DFT results

* Sr2ZnP2 (space group #36), P vacancy, 4a site at (0, 0.44, 0.8): DD-RSH-CAM (remark: further charges may be stable) (+1/+2) defect level above the top of the valence band 0.60 eV, (+1/+2) defect level below the bottom of the conduction band 1.07 eV, (0/+1) defect level above the top of the valence band 1.33 eV, donor ionization energy (0/+1) 0.34 eV, acceptor ionization energy (−1/0) 1.57 eV, (−1/0) defect level below the bottom of the conduction band 0.10 eV
* wurtzite ZnTe (space group P63mc), Te on Zn's site, in the growth that favours it most: r²SCAN+rVV10 with HSE06 band edges E_form at the VBM (q = +2) 1.34 eV, E_form at the VBM (q = +1) 1.41 eV, E_form at the VBM (q = 0) 1.87 eV, E_form at the VBM (q = -1) 3.33 eV, E_form at the VBM (q = -2) 4.83 eV